Calculated properties

Task: estimate the MACE-MPA-0 (machine-learned potential) result for PbGe2Se3 (P-3m1) (+1.6% biaxial strain in the (0001) plane).
Answer: energy relative to the unstrained cell 2.516 meV/atom and mean in-plane stress, positive in tension 1.002 GPa

Q: What does LAK give for PdCu5Sn2 (Pm) (-0.5% uniaxial strain along [100])?
A: The density of states within about 0.2 eV of the Fermi level is 0.289 states/eV per atom.

Task: estimate the PET-OMAD-S (machine-learned potential) result for a two-dimensional (2D) nanosheet of MoS2Se2W (+0.8% in-plane biaxial strain) (remark: without LO-TO splitting).
Answer: top optical phonon 426 cm-1

Q: What does rev-vdW-DF2 give for a two-dimensional (2D) nanosheet of NaSbSeTe (uniaxial ε = +1.2% along the shortest lattice translation)?
A: The energy relative to the unstrained cell is 0.625 meV/atom and the uniaxial stress, positive in tension is 0.803 N/m.